reaction AlH3(N(CH3)3)* → AlH2(N(CH3)3)* + H* on Al-terminated RuAl(100) precovered with 14.9 Al per nm², 1.07 nm² surface supercell; harmonic transition-state theory on r2SCAN+rVV10//rev-vdW-DF2 (remark: the same calculation in rev-vdW-DF2 missed its lab check on clean surfaces' barriers; the layer is metastable; may be too fast, as any rise to the separated fragments isn't counted); log10 of the reaction probability per gas-surface collision at 300 °C: 0.0
reaction Pt(MeCp)(CH3)3* → Pt(MeCp)(CH3)2* + CH3* on Si-terminated PtSi(011) (axes b < a < c) precovered with 3.8 N(CH3)2 per nm², 1.58 nm² surface supercell; r2SCAN+rVV10//rev-vdW-DF2 (remark: the same calculation in rev-vdW-DF2 missed its lab check on clean surfaces' barriers; it binds differently on the clean surface); ΔETS relative to the clean surface (gas-phase reference for both): 0.50 eV